Simulation summary

When the H-elimination step cyclo[CCCH2CH2CHCHCH2CH]* → cyclo[CCCH2CHCHCHCH2CH]* + H* on an Rh(211) slab is calculated with rev-vdW-DF2 (remark: not checked against measurements), the energy of reaction with all species adsorbed separately is -0.09 eV.

When the elementary step SiHCl* + * → SiH* + Cl* on Mo3Si(110) with Si termination is calculated with RPBE//rev-vdW-DF2 (remark: not checked against measurements), the energy of reaction with all species adsorbed separately is 0.23 eV.

We ran optB88-vdW//r²SCAN+rVV10 on the reaction C5H7O2* + H2O → Hacac + OH* at a full inhibitor layer of acetylacetone (enol) (bound by Hacac + OH* → C5H7O2* + H2O; 3.3 per nm²) on a-HfO2 with an OH site density of 6.7 sites/nm² (1.19 nm² cell) (remark: r2SCAN+rVV10 missed its lab check on layers' densities and losses; one patch of a glass that a learned potential made) and found that its reaction energy to the fully separated products, referenced to the separated reactants is 0.84 eV.

When the reaction Hf(MeCp)2Me(OMe) → Hf(MeCp)2(OMe)* + Me* (Hf(MeCp)2Me(OMe) = methoxo(methyl)bis(methylcyclopentadienyl)hafnium) on amorphous WO3 with 4.1 × 10¹⁴ OH/cm² (model of W native oxide) (1.46 nm² cell) is calculated with optB88-vdW//r²SCAN+rVV10 (remark: not checked against measurements; one patch of a glass that a learned potential made), the energy of the adsorbed products relative to the separated reactants is -2.07 eV.